Calculated properties

compound  symmetry  theory  result
monoclinic BaAs2S4  P21/c, #14  the study of doping limits (r2SCAN+rVV10, against HSE06's band edges)  n-type dopability limit below the conduction-band minimum (CBM) 1.13 eV; p-type doping limit above the VBM 0.49 eV; doping limit (lesser of n-type and p-type) 0.49 eV
rhombohedral Rb2Ca(SeO3)2  R-3m, #166  the study of doping limits (r2SCAN, against HSE06's band edges)  n-type dopability limit below the conduction-band minimum (CBM) 2.26 eV; p-type doping limit above the VBM 0.34 eV
tetragonal BaCdAsF  P4/nmm, #129  the study of doping limits (r2SCAN, against HSE06's band edges)  n-type dopability limit below the conduction-band minimum (CBM) 0.43 eV; p-type doping limit above the VBM -0.60 eV; doping limit (lesser of n-type and p-type) -0.60 eV
chalcopyrite CGSe  I-42d, #122  the study of doping limits (r2SCAN+rVV10, against HSE06's band edges)  n-type dopability limit below the conduction-band minimum (CBM) 0.55 eV; p-type doping limit above the VBM -0.35 eV
wurtzite magnesium telluride  P63mc, #186  the study of doping limits (r2SCAN, against HSE06's band edges)  n-type dopability limit below the conduction-band minimum (CBM) -0.05 eV; p-type doping limit above the VBM 0.14 eV
Ag2HgSI2  Cmc21  the study of doping limits (r2SCAN, against HSE06's band edges)  n-type dopability limit below the conduction-band minimum (CBM) 0.80 eV
Sc2GeTe4  C2/m  the study of doping limits (r2SCAN+rVV10, against HSE06's band edges)  n-type dopability limit below the conduction-band minimum (CBM) 0.61 eV; p-type doping limit above the VBM 0.38 eV
orthorhombic zinc germanium dinitride  -  the study of doping limits (r2SCAN, against HSE06's band edges)  n-type dopability limit below the conduction-band minimum (CBM) -0.02 eV; p-type doping limit above the VBM 1.23 eV; larger of the n-type and p-type doping limits 1.23 eV
tetragonal BaCu2O2  I41/amd, #141  the study of doping limits (r2SCAN, against HSE06's band edges)  n-type dopability limit below the conduction-band minimum (CBM) 0.96 eV
B20 ruthenium monosilicide  -  the study of doping limits (r2SCAN, against HSE06's band edges)  n-type dopability limit below the conduction-band minimum (CBM) -0.30 eV; p-type doping limit above the VBM -1.18 eV
monoclinic palladium(II) selenate  C2/c, #15  the study of doping limits (r2SCAN, against HSE06's band edges)  n-type dopability limit below the conduction-band minimum (CBM) 1.03 eV
trigonal SrSnTeO6  P312, #149  the study of doping limits (r2SCAN, against HSE06's band edges)  n-type dopability limit below the conduction-band minimum (CBM) 0.08 eV; p-type doping limit above the VBM 1.91 eV; doping limit (lesser of n-type and p-type) 0.08 eV
trigonal Li2Zn2Mo2O9  P-3c1, #165  the study of doping limits (r2SCAN, against HSE06's band edges)  n-type dopability limit below the conduction-band minimum (CBM) 0.67 eV
monoclinic Ga2S3  Cc  the study of doping limits (r2SCAN, against HSE06's band edges)  n-type dopability limit below the conduction-band minimum (CBM) 0.22 eV; p-type doping limit above the VBM 0.25 eV; larger of the n-type and p-type doping limits 0.25 eV
cubic Sr6SnO8  Fm-3m, #225  the study of doping limits (r2SCAN, against HSE06's band edges)  n-type dopability limit below the conduction-band minimum (CBM) -0.01 eV; p-type doping limit above the VBM 1.50 eV
defect chalcopyrite HgAl2Te4  -  the study of doping limits (r2SCAN, against HSE06's band edges)  n-type dopability limit below the conduction-band minimum (CBM) 0.24 eV; p-type doping limit above the VBM 0.45 eV; doping limit (lesser of n-type and p-type) 0.24 eV